{"compound": "Tl3TaTe4", "space_group": "Pnma", "method": "r2SCAN+rVV10", "magnetization M [Bohr magnetons per atom]": 0.00}
{"compound": "TlBa₂AgTe₃", "space_group": "Cmce", "method": "r2SCAN+rVV10", "formation energy [eV/atom]": -1.26}